Computed values

Crystal  Space group  Functional  Result
Ni8Al  I4/mmm  DFT (LDA)  magnetization M 0.23 μB/atom
Zr4GaPN2  P-6m2  PET-OMat-S (machine-learned potential)  V/N 15.8 Å^3/atom